{"compound": "gaseous TaS2⁻", "system": "singlet, anion of: tantalum disulfide", "method": "ωB97X-D3(BJ)", "ZPE [eV]": 0.070}
{"compound": "PbTe (lead telluride)", "space_group": "Fm-3m, no. 225", "system": "anion-plane coherent twin interface on (111), with a periodicity of 30 Å", "method": "HSE06 on r²SCAN geometries", "remark": "not checked against measurements", "theoretical band-gap shrinkage [eV]": 0.093, "valence band maximum relative to that of the perfect crystal [eV]": 0.039, "conduction-band-edge shift with respect to the defect-free crystal, ΔE_CBM [eV]": -0.054, "theoretical bandgap of the fault-free crystal [eV]": 1.193}